First-principles data

the gas-phase dissociative electron attachment e⁻ + AcOEt → CH3C(O)OCH2⁻ + CH3, parent molecule: ethyl acetate; PBE0-D3(BJ)//ωB97X-D3(BJ) (remark: not checked against measurements); thermochemical onset at 0 K: 3.29 eV
gas-phase ion-pair formation e⁻ + WCp(CO)(NO) → W(CO)(NO)⁺ + Cp⁻ + e⁻; PBE0-D3(BJ)//ωB97X-D3(BJ) (remark: not checked against measurements; the double hybrid and the other functionals disagree; a ground state's spin is unsure); thermochemical onset at 0 K: 10.67 eV
the gas-phase dissociative electron attachment e⁻ + ZrOI2 → ZrI2⁻ + O; PBE0-D3(BJ)//ωB97X-D3(BJ) (remark: not checked against measurements; a ground state's spin is unsure); thermochemical onset at 0 K: 5.92 eV
the gas-phase dissociative ionization e⁻ + Ga(NHMe)3 → Ga(NHMe)2⁺ + NHMe + 2 e⁻; ωB97M-V//ωB97X-D3(BJ) (remark: not checked against measurements); thermochemical onset at 0 K: 9.81 eV
the gas-phase ion-pair formation e⁻ + GaH3(OMe2) → GaH2(OMe2)⁺ + H⁻ + e⁻; PBE0-D3(BJ)//ωB97X-D3(BJ) (remark: not checked against measurements); thermochemical onset at 0 K: 8.30 eV
gas-phase ion-pair formation e⁻ + Se(SiMe3)Cl → SeCl⁻ + SiMe3⁺ + e⁻; r²SCAN-D4//ωB97X-D3(BJ) (remark: not checked against measurements); thermochemical onset at 0 K: 7.18 eV
gas-phase dissociative ionization e⁻ + Ge(OH)(OiPr) → Ge(OH) + OiPr⁺ (rearranged) + 2 e⁻; r²SCAN-D4//ωB97X-D3(BJ) (remark: not checked against measurements); thermochemical onset at 0 K: 9.59 eV
the gas-phase dissociative ionization e⁻ + Al(SiCl3)Cl2 → Al(SiCl3)Cl⁺ + Cl + 2 e⁻; ωB97M-V//ωB97X-D3(BJ) (remark: not checked against measurements); thermochemical onset at 0 K: 12.05 eV
the gas-phase dissociative electron attachment e⁻ + TaCl2Br → TaClBr + Cl⁻; B2GP-PLYP-D3(BJ)//ωB97X-D3(BJ) (remark: not checked against measurements; a ground state's spin is unsure); thermochemical onset at 0 K: 1.25 eV
the gas-phase dissociative ionization e⁻ + Ni(OH) → Ni + OH⁺ + 2 e⁻; ωB97M-V//ωB97X-D3(BJ) (remark: not checked against measurements; the double hybrid and the other functionals disagree); thermochemical onset at 0 K: 16.42 eV
the gas-phase dissociative electron attachment e⁻ + WFCl4 → WFCl3 + Cl⁻; r²SCAN-D4//ωB97X-D3(BJ) (remark: not checked against measurements); thermochemical onset at 0 K: -0.30 eV
the gas-phase dissociative ionization e⁻ + CHBrI → CBrI⁺ + H + 2 e⁻; CCSD(T)//ωB97X-D3(BJ) (remark: not checked against measurements); thermochemical onset at 0 K: 12.21 eV
H⁻ formation from gaseous RhH(CO)₃ by electron-induced ion-pair dissociation, leaving Rh(CO)₃⁺; ωB97M-V//ωB97X-D3(BJ) (remark: not checked against measurements); thermochemical onset at 0 K: 9.57 eV
the gas-phase dissociative electron attachment e⁻ + i-C3F7OCH3 → i-C3F7 + OCH3⁻, parent molecule: heptafluoroisopropyl methyl ether; ωB97M-V//ωB97X-D3(BJ) (remark: not checked against measurements); thermochemical onset at 0 K: 2.43 eV
gas-phase dissociative electron attachment e⁻ + SiHMe(OEt)2 → SiMe(OEt)2⁻ + H; CCSD(T)//ωB97X-D3(BJ) (remark: not checked against measurements); thermochemical onset at 0 K: 2.86 eV
the gas-phase dissociative ionization e⁻ + InH2Cl → InH2 + Cl⁺ + 2 e⁻; r²SCAN-D4//ωB97X-D3(BJ) (remark: not checked against measurements); thermochemical onset at 0 K: 17.19 eV